DFT results

## fluorinated monoclinic HfO2(-111) surface (18.3 F/nm²), Cl atom (bonded to Mo; one of 4 alike) of intact adsorbed MoOCl4, θ = 0.76 nm⁻²
PBEsol ΔSCF on r2SCAN+rVV10 geometries results
remark: its lab check passed, but had no case like this; the surface is metastable, as it has a lower form
Cl 2p3/2 BE (vs. E_vac of the adsorbate-free surface, one-point calibration to experiment): 204.60 eV

## clean C54-TiSi2(001), Cl atom (bonded to Ti of the surface; one of 3 alike) of reacted InCl3 (split into In (on Si) and 3 × Cl (on Ti)), θ = 0.64 nm⁻²
PBEsol ΔSCF on r2SCAN+rVV10 geometries results
remark: its lab check passed, but had no case like this; the thin slab distorts; the surface is metastable, as it has a lower form; other products may be lower
binding energy of the Cl 2p3/2 photoemission line (zero at the Fermi level, calibrated using one measured line): 198.41 eV

## surface-hydroxylated (0001) α-Al2O3 (areal density of bridging OH = 15.3 nm⁻²), Cl atom (bonded to 2 Al; accepting an H bond from O) of intact adsorbed Al2Cl6, θ = 0.73 nm⁻²
PBEsol ΔSCF on r2SCAN+rVV10 geometries results
remark: its lab check passed, but had no case like this; partly dissociated, with a bond stretched by over 18%
Cl 2p3/2 BE (vs. E_vac of the adsorbate-free surface, one-point calibration to experiment): 203.20 eV

## bare, unpassivated (-111) surface of the monoclinic polymorph of ZrO2, Cl atom (bonded to 2 Zr of the surface) of the adsorbed product of the step TiCl3* → TiCl2* + Cl* (earlier: TiCl4 dissociates at its bond to Cl), θ = 0.75 nm⁻²
r2SCAN ΔSCF on r2SCAN+rVV10 geometries results
remark: its lab check passed, but had no case like this; the product may have lower forms
Cl 2p3/2 BE (vs. E_vac of the adsorbate-free surface, one-point calibration to experiment): 203.18 eV

## O-covered Ir(111) (0.25 ML, fcc sites, 2×2), Cl atom (bonded to Si) of intact adsorbed SiMe2Cl2, θ = 0.98 nm⁻²
PBEsol ΔSCF on r2SCAN+rVV10 geometries results
remark: its lab check passed, but had no case like this; at best metastable, as a reacted form is lower; the hole is probably overscreened in this small cell
binding energy of the Cl 2p3/2 photoemission line (zero at the Fermi level, calibrated using one measured line): 199.70 eV

## amorphous SiO2 (OSiMe3: 2.1 nm⁻², OH: 2.1 nm⁻²), Cl atom (bonded to Hf; Cl-Hf 2.34 Å; one of 2 alike) of intact adsorbed HfCl4, θ = 0.69 nm⁻²
r2SCAN ΔSCF on r2SCAN+rVV10 geometries results
remark: its lab check passed, but had no case like this; one small patch, and a learned potential made the glass; the surface is metastable, as it has a lower form
Cl 2p3/2 BE (vs. E_vac of the adsorbate-free surface, one-point calibration to experiment): 203.64 eV

## ZnO(10-10) (wurtzite), fluorinated, 11.9 F per square nanometre, Cl atom (in Cl3Zr; bonded to Zr, and to Zn of the surface) of reacted ZrCl4 (split into Cl3F2Zr (with F2 from the slab, on O and Zn) and Cl (on Zn)), θ = 0.75 nm⁻²
r2SCAN ΔSCF on r2SCAN+rVV10 geometries results
remark: its lab check passed, but had no case like this; the surface is metastable, as it has a lower form; other products may be lower
Cl 2p3/2 BE (vs. E_vac of the adsorbate-free surface, one-point calibration to experiment): 205.97 eV

## adsorbate-free Al (111) facet, Cl atom (in Cl2HSi; bonded to Si, and to Al of the surface) of reacted SiHCl3 (split into Cl2HSi (on Al) and Cl (on Al)), θ = 0.91 nm⁻²
PBEsol ΔSCF on r2SCAN+rVV10 geometries results
remark: its lab check passed, but had no case like this; other products may be lower
binding energy of the Cl 2p3/2 photoemission line (zero at the Fermi level, calibrated using one measured line): 199.44 eV

## O-covered W(110) (0.50 ML, threefold sites, 2×1), Cl atom (bonded to 3 W of the surface) of reacted SiMe3Cl (split into C3H9Si (on O) and Cl (on W)), θ = 0.88 nm⁻²
PBEsol ΔSCF on r2SCAN+rVV10 geometries results
remark: its lab check passed, but had no case like this; other products may be lower
binding energy of the Cl 2p3/2 photoemission line (zero at the Fermi level, calibrated using one measured line): 199.29 eV

## bare In0.5Ga0.5As(110) surface, Cl atom (bonded to Mo, and to In of the surface) of intact adsorbed MoO2Cl2, θ = 0.69 nm⁻²
HSE06 ΔSCF on r2SCAN+rVV10 geometries results
remark: its lab check passed, but had no case like this; the alloy is an ordered stand-in
Cl 2p3/2 BE (vs. E_vac of the adsorbate-free surface, one-point calibration to experiment): 203.70 eV

## adsorbate-free Cu (111) facet, Cl atom (bonded to W) of intact adsorbed WCl5, θ = 1.14 nm⁻²
r2SCAN ΔSCF on r2SCAN+rVV10 geometries results
remark: its lab check passed, but had no case like this; may be in another magnetic state; a charge-transfer final state, so the main line may lie higher
binding energy of the Cl 2p3/2 photoemission line (zero at the Fermi level, calibrated using one measured line): 196.86 eV

## OH- and H-passivated Si(100)-2×1 (one of each per dimer, OH lining one side of the row and H the other), Cl atom (bonded to Si of the surface) of reacted PCl3 (split into Cl2P (on Si) and Cl (on Si)), θ = 0.85 nm⁻²
HSE06 ΔSCF on r2SCAN+rVV10 geometries results
remark: its lab check passed, but had no case like this; the surface is metastable, as it has a lower form; other products may be lower
Cl 2p3/2 BE (vs. E_vac of the adsorbate-free surface, one-point calibration to experiment): 203.89 eV

## bare Co(0001), Cl atom (bonded to 3 Co of the surface) of the adsorbed product of the step BCl3 → BCl2* + Cl*, coverage 1.19 per nm²
r2SCAN ΔSCF on r2SCAN+rVV10 geometries results
remark: its lab check passed, but had no case like this; the product may have lower forms
binding energy of the Cl 2p3/2 photoemission line (zero at the Fermi level, calibrated using one measured line): 198.68 eV

## bare GaAs(110), Cl atom (bonded to Ga of the surface) of reacted Si2Cl6 (split into Cl5Si2 (on As) and Cl (on Ga)), coverage 0.74 per nm²
PBEsol ΔSCF on r2SCAN+rVV10 geometries results
remark: its lab check passed, but had no case like this; other products may be lower
Cl 2p3/2 BE (vs. E_vac of the adsorbate-free surface, one-point calibration to experiment): 202.93 eV

## bare Mo(110), Cl atom (bonded to W, and to 3 Mo of the surface; one of 2 alike) of intact adsorbed WOCl4, coverage 0.89 per nm²
r2SCAN ΔSCF on r2SCAN+rVV10 geometries results
remark: its lab check passed, but had no case like this; partly dissociated, with a bond stretched by over 18%; at best metastable, as a reacted form is lower
binding energy of the Cl 2p3/2 photoemission line (zero at the Fermi level, calibrated using one measured line): 199.47 eV

## clean anatase TiO2(101), Cl atom (bonded to Al) of intact adsorbed AlCl3, θ = 0.86 nm⁻²
PBEsol ΔSCF on r2SCAN+rVV10 geometries results
remark: its lab check passed, but had no case like this
Cl 2p3/2 BE (vs. E_vac of the adsorbate-free surface, one-point calibration to experiment): 204.23 eV

## bare InP(110) surface, Cl atom (in Cl3Si; bonded to Si; one of 3 alike) of reacted SiCl4 (split into Cl3Si (on P) and Cl (on In)), θ = 0.68 nm⁻²
PBEsol ΔSCF on r2SCAN+rVV10 geometries results
remark: its lab check passed, but had no case like this; other products may be lower
Cl 2p3/2 BE (vs. E_vac of the adsorbate-free surface, one-point calibration to experiment): 204.98 eV

## clean p(2×2)-reconstructed Si0.5Ge0.5(100) surface with asymmetric dimers, Cl atom (bonded to Si of the surface) of reacted BCl3 (split into BCl2 (on Ge) and Cl (on Si)), θ = 0.82 nm⁻²
HSE06 ΔSCF on r2SCAN+rVV10 geometries results
remark: its lab check passed, but had no case like this; one random arrangement of the alloy; other products may be lower
Cl 2p3/2 BE (vs. E_vac of the adsorbate-free surface, one-point calibration to experiment): 203.81 eV